formula & space group & system & functional & remark & hole effective mass mh* harmonically averaged over directions [m₀] \\
\hline
BiNa2SbO6 & R3 & -1% (0001) biaxial strain & GGA-PBE & doubtful & 6.579 \\